Calculated properties

At the PBEsol level, a (100) film of PdAu4In (about 9 Å thick (on the ordered crystal's own axes)) shows a lattice constant a of 4.125 Å, a lattice constant b of 5.707 Å, a mean distance to the nearest neighbour of 2.787 Å and a height between the outermost atoms of 7.011 Å.

According to SCAN+rVV10, a Li-for-Pd substitution (LiPd) (site 3 of 5) in Pd12Au3Bi in P4/mmm (site fraction 1/24) has a density of states within about 0.4 eV of the Fermi level of 0.997 states/eV per atom.

At the SevenNet-0 (machine-learned potential) level, Al substituting for Bi (site 2 of 2) in Bi3Se4 in R-3m (1 in 12) (remark: doubtful: it includes the strain energy of another functional's geometry) shows a substitution energy of -0.74 eV.

According to rev-vdW-DF2, the (1 1 0) face of B2 LiTl (16.9-Å-thick slab) has a work function of 3.77 eV.

At the r2SCAN level, Ti3Ta3Ge4 in C2 shows a lattice constant a of 9.564 Å, a lattice constant b of 9.642 Å and a lattice constant c of 3.495 Å.

At the rVV10 level, a neutral Se-on-S antisite (Se_S) in MoVS2Se2 in P-6m2 (24-atom host supercell) shows a density of states within about 0.4 eV of the Fermi level of 0.388 states/eV per atom, a spin polarisation near the Fermi level of -27.83 %, a net spin moment of the cell of 3.22 μB and a largest spin moment on one atom of 0.790 μB.

According to HSE06, a neutral Sb-on-In antisite (SbIn) (site 2 of 2) in InAl2Sb3 in Pm (48-atom host supercell) has a calculated gap between filled and empty levels of 0.568 eV.

According to HSE06, an Al-for-Zn substitution (AlZn) (site 2 of 3) in Mg3CdZn4O8 in C2 (12.5% Al doping) has a calculated widest gap near the Fermi level of 2.962 eV and a calculated gap between filled and empty levels of 0.000 eV.

According to r2SCAN+SOC, a Ge-for-P substitution (GeP) in thallous phosphate in P63 (site fraction 1/4) has a substitution energy of 4.64 eV.

According to PBEsol, Ru3Ir in P63/mmc has a formation energy of -0.05 eV/atom.

At the LDA level, Ni4CuSe8 in F-43m shows a density of states within about 0.4 eV of the Fermi level of 0.626 states/eV per atom.

At the vdW-DF3-opt1 level, the (11-20) face of BaPd2Ge in P63/mmc (6.6-Å-thick slab) (remark: doubtful: it includes the strain energy of another functional's geometry) shows a surface energy of 0.97 J/m2.